Calculated properties

With r2SCAN+rVV10, we obtain for one H2O molecule in non-crystalline GeSe (TS geometry at one supercell's bottleneck, centred 1.98 Å from the nearest atom of the empty host, with a closest H–Se contact of 2.06 Å) (remark: a learned potential made the glass; a lower path may be missing) a harmonic wavenumber of the guest with the glass held still (7th highest mode) of 310 cm-1 and a harmonic wavenumber of the guest with the glass held still (8th highest mode) of 190 cm-1.